r2SCAN+rVV10 predicts that the 8-formula-unit PbTiO3 perovskite supercell with 4 Zr substituted for Ti (one quasi-random cell, stress-free, space group Cc) (remark: not checked against measurements) has an average Pb–ligand bond length of 2.646 angstrom, a minimum first-shell bond length R_min of Pb of 2.381 angstrom, a CN_eff(Pb) of 7.4, a maximum deviation of lead from its ideal crystallographic position of 0.54 angstrom, an average Ti–ligand bond length of 1.926 angstrom and a minimum first-shell bond length R_min of Ti of 1.812 angstrom.